Simulation summary

Calculations on the reaction CH3CNHCH2* → CH3CNHCH* + H* on Ir(111) with optB88-vdW//rev-vdW-DF2 (remark: the same calculation in rev-vdW-DF2 missed its lab check) yield an activation energy (Ea) relative to the adsorbed reactant state of 0.60 eV. With RPBE on rescaled r2SCAN geometries, we obtain for a free-standing 0.22 nm thick (0001) film of NbSi2 (space group P6222) (1 atomic layer) (remark: not checked against measurements) an energy per atom relative to the bulk crystal at 0 K of 1.778 eV per atom and an excess energy per unit nominal surface area at 0 K of 2.10 J/m2. With LAK on r2SCAN geometries, we obtain for GaAs (F-43m) at 6.25% Te occupancy of the As site (1.4×10²¹ Te atoms per cm³) (non-SOC calculation, ordered array of neutral impurities, host at its undoped r2SCAN lattice constants) (remark: not checked against measurements) a position of the L conduction-band minimum relative to Ec before doping of 0.276 eV and a doping-induced shift of the L valley relative to the conduction band edge of -0.031 eV. With rev-vdW-DF2, we obtain for N adatom layer on IrAl(110) terminated by both Al and Ir atoms (surface cell area 1.02 nm²) (remark: the surface itself rearranges) a Φ(θ = 5.9 nm⁻²) of 4.70 eV, an average net Bader charge on each adsorbate at 5.9 nm^-2 of -1.69 e, a Φ(θ = 11.7 nm⁻²) of 4.45 eV and an average net Bader charge on each adsorbate at 11.7 nm^-2 of -1.66 e. With r2SCAN+rVV10, we obtain for Ce-doped polar orthorhombic Hf0.5Zr0.5O2 (Pca2₁) with Ce on 6.25% of cation sites (at zero stress, one Hf15Zr15Ce2O64 SQS realization, spatially uniform switching, roles of polar and spacer layers exchanged) (remark: not checked against measurements) an energy of the switched state relative to the initial state, with the dopant sites unchanged of -0.3 meV per formula unit and a half of the polarisation reversal 2P_s along the c-axis of 51.5 μC cm⁻². Calculations on the reaction Ni(tmeda)Cl2(g) + 11/3 AlH3(N(CH3)3)(g) → NiAl3(s) + 2/3 AlCl3(g) + tmeda(g) + 11/3 N(CH3)3(g) + 11/2 H2(g) (tmeda: tetramethylethylenediamine) with CCSD(T) with measured sublimation enthalpies and rev-vdW-DF2's formation energy of the solid yield a reaction enthalpy at 298 K of -1.85 eV. Calculations on the surface reaction CH2N* → CH2* + N* on the Si-terminated IrSi(011) surface (axes b < a < c) with harmonic transition-state theory on rev-vdW-DF2 (remark: this method missed its lab check on barriers) yield a log10(k1/s⁻¹), forward step, T = 200 °C of -7.7, a log10(k1/s⁻¹), forward step, T = 300 °C of -4.4, a log10(k1/s⁻¹), forward step, T = 400 °C of -2.0 and a log10 of the site-normalized backward rate constant in s⁻¹ at unit coverages, 300 °C of 3.5. With r2SCAN on r2SCAN+rVV10 geometries, we obtain for an unsupported 6-cation-layer ZrO2 (110) slab cleaved from the tetragonal P42/nmc phase (Miller indices based on a 3.6 × 3.6 × 5.2 Å unit cell, each surface carrying 1 extra O in peroxide form per 26 Å² cell) (remark: not checked against measurements; it may have no barrier to the lower form; only metastable) a surface energy σ (mean of both faces, relative to the crystal and free O2 at 0 K) of 1.80 J/m2, a relative energy (references: bulk monoclinic P21/c and free O2, 0 K) of 575.9 meV per cation, an oxygen adsorption energy E_ads per adatom in the peroxo configuration, with respect to the clean film and O2 (exothermic if negative) of -0.118 eV and an absolute difference in E_vac between the top and bottom surfaces of 0.00 eV.